## SrYO [No. 12]
HSE06 results
computed VBM–CBM gap: 0.00 eV

## Zr2TiVC4 [No. 160]
PET-MAD-S 1.6 (machine-learned potential) results
ΔH_f: -0.87 eV atom⁻¹